Computed values

the SrAuP (001) surface (P2_13) (9.8 Å thick film) was studied in HSE06, where its computed minimum direct energy gap equals 1.045 eV.
A neutral V-on-Ta antisite in TaVSi (P-62m) (27-atom cell) was studied in optB88-vdW, where its average DOS within approximately ±0.4 eV of the Fermi level equals 0.863 states/eV per atom, its spin polarization near the Fermi level equals -9.74 %, its M_tot per cell equals 7.025 Bohr magnetons and its maximum site-projected spin moment equals 0.732 Bohr magnetons.
Co substituting for Pt (site 2 of 3) in PtNiAl3 (P3m1) (1 in 12) was studied in PBEsol, where its average DOS within approximately ±0.4 eV of the Fermi level equals 0.250 states/eV per atom.
Within HISS, the TiPd (110) surface (P4/mmm) (15.8 Å thick film) (remark: doubtful: it includes the strain energy of another functional's geometry) is found to have a surface energy of 1.94 J/m2.
A neutral Ru vacancy (next to 2 Ge, 2 Mo, 4 Ru and 6 Si) in Mo2Ru3Si3Ge2 (P2/m) (30-atom cell) was studied in r2SCAN, where its avg. 1NN radial relaxation around the defect (+ outward, − inward) equals 0.018 Å and its max. displacement of host atoms equals 0.212 Å.
Within r2SCAN, Ta substituting for Hf in Hf3VC4 (Pm-3m) (1 in 12) is found to have an average DOS within approximately ±0.4 eV of the Fermi level of 0.310 states/eV per atom.
A substitutional S impurity at the O site (S_{O}) (site 2 of 3) in TeO2 (Ima2) (on 1 of 32 sublattice sites) was studied in MS1 (remark: doubtful: it includes the strain energy of another functional's geometry), where its ΔE_sub equals 2.43 eV.
the MnFe3Ni (11-20) surface (R3m) (4.8 Å thick film) was studied in PBEsol (remark: doubtful), where its magnetic moment per atom equals 1.68 μB per atom.
Within MACE-MPA-0 (machine-learned potential), Rb2NiBr5 (I4mm) is found to have a bulk modulus B0 of 9 GPa.
A neutral vacant I site (Va_{I}) (next to 1 Ge and 2 Sr) in a sheet of SrGe2I6 (27-site supercell) was studied in HSE12s (remark: doubtful), where its IP equals 5.15 eV.
the InAl2P2As (10-10) surface (P6_3mc) (10.4 Å thick film) was studied in HISS, where its computed Eg equals 1.83 eV.
Cu2Zn3HgB2Se8 (C2) was studied in BEEF-vdW (remark: doubtful: it includes the strain energy of another functional's geometry), where its mixing enthalpy with respect to I-4 CuHg2BSe4 and I-4 CuZn2BSe4 equals 0.811 meV per atom.
A substitutional As impurity at the C site (As_{C}) (site 2 of 2) in 4H-SiC (P6_3mc) (on 1 of 36 sublattice sites) was studied in MACE-MPA-0 (machine-learned potential), where its ΔE_sub equals 3.10 eV.
A substitutional Pb impurity at the Sn site (Pb_{Sn}) in BaAu2SnS4 (C222_1) (on 1 of 4 sublattice sites) was studied in HSE06, where its length of lattice vector a equals 6.686 Å, its length of lattice vector b equals 11.29 Å, its cell length c equals 11.26 Å, its mean distance between the dopant and its 4 nearest neighbours equals 2.529 Å and its volumetric strain based on volume per atom equals 0.360 %.
A substitutional Ge impurity at the Sn site (Ge_{Sn}) in PtNi5Sn2 (I4/mmm) (on 1 of 8 sublattice sites) was studied in HSE06 (remark: doubtful: it includes the strain energy of another functional's geometry), where its ΔE_sub equals 0.03 eV.
Au2ZnAl2 (Pmmn) was studied in HSE06 (remark: doubtful: it includes the strain energy of another functional's geometry), where its formation energy per atom equals -0.36 eV per atom.